InGaSe2Te2 [P1] by HSE -> theoretical band gap 1.4 eV
Ni2SnSb [Pmmn] by SevenNet-0 (machine-learned potential) -> shear modulus (Hill average) 29.66 GPa, Young's modulus (Hill average) 81.96 GPa, Poisson's ratio (Hill average) 0.382, longitudinal speed of sound in a polycrystal 4.263 km/s, transverse speed of sound in a polycrystal 1.864 km/s, elastic Debye temperature 241.8 K
Ga, thin film exposing the (010) face, with a thickness of about 12 Å by LDA (remark: doubtful) -> density of states within about 0.2 eV of the Fermi level 0.412 states/eV per atom
ScV4Al8 [I4/mmm], neutral missing Al atom (12-fold site), cell size N_atoms = 26 by r²SCAN -> density of states within about 0.4 eV of the Fermi level 0.698 states/eV per atom